Within r2SCAN on r2SCAN+rVV10 geometries, a C atom (in C6H14O2Ti; bonded to 3 H and C; 3.6 Å above the adsorbate-free surface's top heavy atom; one of 2 alike) of the adsorbed product of the step O-H* + O-Ti(OiPr)3* → (O)2Ti(OiPr)2* + iPrOH (earlier: Ti(OiPr)4 binds at O-H and loses OiPr as iPrOH) on monoclinic HfO<sub>2</sub>(-111) hydroxylated to 2.3 bridged and 2.3 terminal OH groups/nm² (surface concentration Γ = 0.76 nm⁻²) (remark: the product may have lower forms) is found to have a Bader charge of C (ground state) of 0.03 e, a Bader charge of C (with the core hole, counting its charge) of -1.07 e, an adsorbate's gain of Bader electrons with the core hole (which overstates the charge transfer) of 0.15 and a range of the initial-state C 1s shifts over the like atoms (highest less lowest) of 0.20 eV.